With r2SCAN+U+rVV10, we obtain for KPbCuBr₅ (space group C2/c) a mean atomic volume of 34.1 A^3/atom.

Calculations on Sc₄RhCu₃ (space group Pmmm) with DFT (r2SCAN) yield a mean atomic volume of 16.9 A^3/atom.